baddeleyite-type hafnia, tantalum incorporated on the hafnium sublattice (TaHf), net spin 1 μB at charge 0 and 2 μB at charge -1; DD-r²SCAN (remark: the host also self-traps holes; such values missed their lab check); vertical transition energy for radiative hole capture, initial charge state -1 4.69 eV; vertical valence-band-to-defect transition energy, initial charge 0 6.42 eV